Ag3GeS4 (space group Pmn21) | LDA (remark: doubtful: it includes the strain energy of another functional's geometry) | formation energy per atom -0.2 eV atom⁻¹
CO2 phase III, external pressure of 2 GPa | LDA | lowest optical phonon frequency at Γ (imaginary shown as negative) 89.17 cm^-1
In3GaAl2P6 (space group C222) | MS0 | hole conductivity effective mass (directional harmonic mean) 0.274 m₀
SrFeHgGa2 (space group P4/mmm) | SevenNet-0 (machine-learned potential) (remark: not the ground state) | C44 6.52 GPa | polycrystalline Poisson's ratio ν (Hill average) 0.354
BaIn2O4 (space group P21/m), biaxial ε∥ = -1.6%, (100) plane | SevenNet-0 (machine-learned potential) | ΔE vs. the undeformed cell 4.796 meV atom⁻¹ | average in-plane normal stress (+ tensile, − compressive) -3.016 GPa
CaNi4Ga3 (space group R-3m) | PBEsol | volume per atom 14 A^3/atom
AgCuHgSiS4 (space group I-4) | HSE06 | volume per atom 21 A^3/atom
Sr2AuAsO6 (space group C2/m) | mBJ | electron effective mass m* 2.70 m₀
Au (space group Cmcm) | MACE-MPA-0 (machine-learned potential) (remark: doubtful) | B0 136 GPa; vs experiment: Au (fcc, Fm-3m): bulk modulus = 166 GPa
Hf2Ir2CoNiAl2 (space group P-4m2), +2% axial strain in the [100] direction | mBEEF | D(E) averaged from about 0.2 eV below to about 0.2 eV above EF 0.428 states/eV per atom | spin polarization around the Fermi energy 29.27 % | largest on-site spin moment 1.461 μ_B
ScFeC2 (space group Amm2), biaxial ε∥ = -0.8%, (001) plane | HSE06 | calculated band gap Eg 0.0 eV
RbAgSiCl6 (space group P312), external pressure of 4 GPa | WC | median optical excitation energy 9.138 eV